{"formula": "D022 TaAl3", "sg": "I4/mmm", "case": "Zr substituting for Ta, 11.1% Zr", "xc": "LDA", "density of states within about 0.4 eV of the Fermi level [states/eV per atom]": 0.199}
{"formula": "Cu2ZnGa2Se4S", "sg": "Cm", "xc": "LDA", "energy of mixing from Cu2ZnGa2S5 and Cu2ZnGa2Se5 in the Cm structure [meV/atom]": 6.523}
{"formula": "Ni5GeSi", "sg": "P4/mmm", "case": "neutral Si_Ge, 28-atom cell, μi = μi(pure element)", "xc": "LDA", "remark": "doubtful: it includes the strain energy of another functional's geometry", "formation energy [eV]": -0.64}
{"formula": "PtAu7", "sg": "Fm-3m", "case": "neutral Au_i, Pt-rich limit, 32-atom supercell", "xc": "PET-OMat-S (machine-learned potential)", "formation energy [eV]": 3.57}
{"formula": "perovskite YTiO3", "sg": "Pnma", "case": "Mg_Y, 1 out of 8", "xc": "PBEsol+DMFT", "largest lasting moment of a d shell in the paramagnet [μB]": 0.740, "largest instantaneous moment of a d shell [μB]": 1.318}
{"formula": "Mg2Zn3Ga4", "sg": "Fmmm", "case": "(110) facet, t_film = 6.6 Å", "xc": "HISS", "remark": "doubtful: the cells may differ in a second way, such as a distortion that only some of them made, so their differences needn't come from the stated change", "work function [eV]": 4.17}
{"formula": "Hf2PdNi3Al2", "sg": "P-4m2", "case": "Fe substituting for Ni (site 2 of 3), 1 in 12", "xc": "r2SCAN+rVV10", "density of states within about 0.4 eV of the Fermi level [states/eV per atom]": 0.590}
{"formula": "ScZrPtPd", "sg": "F-43m", "xc": "r²SCAN", "density of states within about 0.2 eV of the Fermi level [states/eV per atom]": 0.795, "mean Fermi velocity [10⁵ m/s]": 4.642}
{"formula": "Ir2CoAl4", "sg": "R-3m", "xc": "GGA-PBEsol", "bulk modulus [GPa]": 183}
{"formula": "MoRh4", "sg": "I4/mmm", "xc": "GGA-PBEsol", "bulk modulus [GPa]": 289}
{"formula": "Ca2InBi5", "sg": "I4/mmm", "case": "neutral Bi vacancy (next to 8 Bi and 4 Ca), 32-atom cell", "xc": "GGA-PBEsol", "density of states within about 0.4 eV of the Fermi level [states/eV per atom]": 0.498}
{"formula": "PdAg5Sn2", "sg": "P3m1", "case": "Li_Ag (site 3 of 5), 20% Li substitution", "xc": "r²SCAN", "density of states within about 0.4 eV of the Fermi level [states/eV per atom]": 0.313}